## cubic diamond (C), substitutional Sb impurity, 1E20 defects/cc, defect charge +1, free-carrier scattering off
PBEsol (partly with r²SCAN force constants) + T-matrix and Boltzmann transport results
remark: the same calculation in r2SCAN missed its lab check on dopants that give free carriers; from a small supercell, whose images affect the defect strongly
average rate of phonon scattering by defects at 4 THz from bond-stiffness changes alone: 0.21 ns⁻¹
average rate of phonon scattering by defects at 6 THz from bond-stiffness changes alone: 1.1 ns⁻¹
average rate of phonon scattering by defects at 8 THz from bond-stiffness changes alone: 4.1 ns⁻¹
average rate of phonon scattering by defects at 12 THz from bond-stiffness changes alone: 37 ns⁻¹
average rate of phonon scattering by defects at 16 THz from bond-stiffness changes alone: 170 ns⁻¹
average rate of phonon scattering by defects at 24 THz from bond-stiffness changes alone: 86 ns⁻¹